Computed values

According to derived from AFQMC on cohesion (with the RPA's size correction), CsInO$_{2}$ in R$\bar{3}$m has an electron correlation contribution to the cohesive energy of 2.00 eV atom⁻¹.

At the derived from AFQMC on cohesion (with the RPA's size correction) level, RbAgMoS$_{4}$ in I$\bar{4}$ shows an electron correlation contribution to the cohesive energy of 2.42 eV atom⁻¹.